First-principles data

Zn6Mo in Fm-3m, cubic by r²SCAN => ρ 7.33 g/cm3, decomposition energy ΔE_d (compound minus competing phases) 4 meV atom⁻¹, E_coh 2.11 eV/atom, density of states at the Fermi energy 0.40 per eV per atom
In7Sc in Fm-3m, cubic by r²SCAN => ρ 7.15 g/cm3, E_coh 2.75 eV/atom, density of states at the Fermi energy 0.47 per eV per atom
CoC4H2O4·3H2O in Cc by r2SCAN+rVV10 => ρ 2.18 g/cm3, decomposition energy ΔE_d (compound minus competing phases) 124 meV atom⁻¹, E_coh 4.60 eV/atom
Co3Mn in Pmmn, orthorhombic by r²SCAN => ρ 8.27 g/cm3, decomposition energy ΔE_d (compound minus competing phases) 181 meV atom⁻¹, E_coh 4.28 eV/atom, density of states at the Fermi energy 0.86 per eV per atom
PdLi2Cl4 in Cmce, orthorhombic by r²SCAN => ρ 3.15 g/cm3, decomposition energy ΔE_d (compound minus competing phases) 13 meV atom⁻¹, E_coh 3.24 eV/atom
ZnSiAsP in I212121, orthorhombic by r2SCAN+rVV10 => ρ 4.14 g/cm3, decomposition energy ΔE_d (compound minus competing phases) 8 meV atom⁻¹, E_coh 3.60 eV/atom
Mn3GaC in Pm-3m by r²SCAN => ρ 6.48 g/cm3, decomposition energy ΔE_d (compound minus competing phases) -9 meV atom⁻¹, E_coh 4.18 eV/atom, density of states at the Fermi energy 0.46 per eV per atom
K3BAs2 in C2/c, monoclinic by r²SCAN => ρ 2.48 g/cm3, decomposition energy ΔE_d (compound minus competing phases) -27 meV atom⁻¹, E_coh 2.92 eV/atom; vs experimental value: density = 2.464 g/cm³ (monoclinic, calculated from X-ray cell)
Na6OTe2 in Fm-3m by r2SCAN+rVV10 => ρ 3.11 g/cm3, decomposition energy ΔE_d (compound minus competing phases) 62 meV atom⁻¹, E_coh 2.76 eV/atom
Zn3Nb3N in Fd-3m, cubic by r²SCAN => ρ 8.28 g/cm3, decomposition energy ΔE_d (compound minus competing phases) -34 meV atom⁻¹, E_coh 4.68 eV/atom, density of states at the Fermi energy 0.58 per eV per atom
Ni(NH3)2C2O4 in C2/c, monoclinic by r2SCAN+rVV10 => ρ 2.04 g/cm3, decomposition energy ΔE_d (compound minus competing phases) 36 meV atom⁻¹, E_coh 4.51 eV/atom
ordered Hf0.5Zr1.5Se3 in C2/m, monoclinic by r2SCAN+rVV10 => ρ 6.76 g/cm3, decomposition energy ΔE_d (compound minus competing phases) 25 meV atom⁻¹, E_coh 5.64 eV/atom, density of states at the Fermi energy 0.47 per eV per atom
NH3 in P213 by r2SCAN+rVV10 => ρ 0.97 g/cm3, decomposition energy ΔE_d (compound minus competing phases) -322 meV atom⁻¹, E_coh 3.32 eV/atom; vs experimental value: density = 0.85 g/cm³ (solid, 77 K)
Mn3KO6 in C2/m, monoclinic by r2SCAN+U => ρ 3.52 g/cm3, decomposition energy ΔE_d (compound minus competing phases) 6 meV atom⁻¹
CuAu-type In0.5Ga0.5P by r²SCAN => ρ 4.47 g/cm3, decomposition energy ΔE_d (compound minus competing phases) 29 meV atom⁻¹, E_coh 3.43 eV/atom
TiPb3O6 in Cmc21, orthorhombic by r2SCAN+rVV10 => ρ 8.36 g/cm3, decomposition energy ΔE_d (compound minus competing phases) 113 meV atom⁻¹, E_coh 4.90 eV/atom